First-principles data

Compound & Space group & System & Method & Result \\
\hline
FeHfF6 & P-1 & - & r2SCAN & mass per unit volume 4.79 g/cm³; ΔE vs. competing phases 19 meV per atom; E$_{coh}$ 5.45 eV per atom \\
RbCr$_3$TeO$_8$ & C2/m & - & r2SCAN+U & mass per unit volume 3.88 g/cm³; ΔE vs. competing phases 49 meV per atom \\
NiFeF$_6$ & P$\bar{1}$ & - & r2SCAN+U & mass per unit volume 4.08 g/cm³; density of states at the Fermi level 0.083 per eV per atom \\
Li$_2$Yb$_3$MgSn$_3$ & P$\bar{6}$m2 & - & r2SCAN & mass per unit volume 6.96 g/cm³; E$_{coh}$ 2.93 eV per atom; density of states at the Fermi level 0.622 per eV per atom \\
TaIr$_2$Ge$_2$ & Pnnm & - & r2SCAN & mass per unit volume 15.06 g/cm³; ΔE vs. competing phases 73 meV per atom; E$_{coh}$ 6.49 eV per atom; density of states at the Fermi level 0.40 per eV per atom \\
MgNi$_2$GaH & P4/mmm & - & LDA & mass per unit volume 6.86 g/cm³; density of states at the Fermi level 0.29 per eV per atom \\
Pa$_2$UMo & Fm$\bar{3}$m & - & PBE & mass per unit volume 15.50 g/cm³; ΔE vs. competing phases 240 meV per atom; E$_{coh}$ 6.38 eV per atom; density of states at the Fermi level 2.69 per eV per atom \\
Sc$_2$MgCu$_2$ & C2/m & no spin & r2SCAN & mass per unit volume 4.31 g/cm³; E$_{coh}$ 3.71 eV per atom; density of states at the Fermi level 0.679 per eV per atom \\